{"compound": "monoclinic HfO2", "space_group": "P21/c", "system": "Se on O's site, on the O site with 3 Hf neighbours at a mean 2.08 Å, net spin 1 μB at charge +1 and 0 μB at charge 0", "method": "HISS", "remark": "it has rearranged away from the named sites; one charge is never the lowest (negative U)", "configuration-coordinate difference ΔQ between the q = +1 and q = 0 equilibrium geometries [amu^½ Å]": 3.28, "maximum ionic displacement between the +1 and 0 charge states [Å]": 0.26}
{"compound": "beta-Si3N4", "system": "Os_Si center, net spin moment: 2 μB for charge +2, 1 μB for charge +1", "method": "HISS", "remark": "the spin is unsure", "configuration-coordinate difference ΔQ between the q = +2 and q = +1 equilibrium geometries [amu^½ Å]": 0.83, "maximum ionic displacement between the +2 and +1 charge states [Å]": 0.05}
{"compound": "diamond cubic Si", "system": "Ge_i center, M_tot = 1 μ_B at q = +1, M_tot = 0 μ_B at q = 0, metastable state at q = 0", "method": "r²SCAN", "remark": "one charge is never the lowest (negative U)", "configuration-coordinate difference ΔQ between the q = +1 and q = 0 equilibrium geometries [amu^½ Å]": 6.24, "maximum ionic displacement between the +1 and 0 charge states [Å]": 0.71}